dissociation of adsorbed SiIOH into adsorbed SiOH and I on Mo/Si-terminated tetragonal MoSi₂(110) | rev-vdW-DF2 (remark: the saddle has no imaginary mode on a rigid slab) | Si-I distance in the transition state (breaking bond): 2.91 Å | net Bader charge on the adsorbate in the transition state: -0.29 e | zero-point correction to the forward barrier: -0.01 eV